According to r2SCAN-D4//ωB97X-D3(BJ), electron-impact cracking of MoOBr gas to MoBr⁺ + O + 2e⁻ (remark: not checked against measurements) has a thermochemical threshold at 0 K of 14.48 eV.

At the rev-vdW-DF2 level, MoOI3/MoSi2(10-11) (hexagonal phase, Si termination) (remark: the surface itself rearranges) shows a ΔZPE_ads of 0.02 eV, a net atoms-in-molecules (AIM) charge of the adsorbate of -1.57 e, a change in work function due to adsorption of one adsorbate per 1.07 nm² of -0.19 eV and an upper end of the adsorbate's harmonic vibrational spectrum of 601 cm⁻¹.